According to r2SCAN, ordered Hf0.5Ti0.5Ag (P4mm) has an elastic constant (C11) of 156 GPa, an elastic constant (C12) of 98.6 GPa, an elastic constant (C13) of 103 GPa, an elastic constant (C33) of 157 GPa, an elastic constant (C44) of 76.4 GPa and an elastic constant (C66) of 83.0 GPa. At the r²SCAN+U level, Cr4OF11 (C2) shows an elastic constant (C46) of 33.4 GPa.